rhombohedral CaCoF6 (R-3) (element: Li) was studied in r2SCAN+U, where its calculated energy gap Eg of the lithium-filled host equals 2.58 eV.
rhombohedral CoRuF6 (R-3) was studied in r2SCAN+U, where its calculated energy gap Eg of the lithium-filled host equals 0.87 eV.
FeGa2F9 (P-3m1) was studied in r2SCAN+U, where its calculated energy gap Eg of the lithium-filled host equals 2.32 eV.
monoclinic SrMn(PO4)2 (C2/m) (element: Li) was studied in r2SCAN+U, where its calculated energy gap Eg of the lithium-filled host equals 4.93 eV.
beta-V2O5 (P21/m) (element: Li) was studied in r2SCAN+rVV10, where its calculated energy gap Eg of the lithium-filled host equals 0.64 eV.
rutile-type CrO2 (element: Li) was studied in r2SCAN+U, where its calculated energy gap Eg of the lithium-filled host equals 2.51 eV.
SrCo(BO3)2 (R-3) (element: Li) was studied in r2SCAN+U, where its calculated energy gap Eg of the lithium-filled host equals 1.63 eV.
Within r2SCAN+U, triclinic CoF4 (P-1) (element: Li) is found to have a calculated energy gap Eg of the lithium-filled host of 0.58 eV.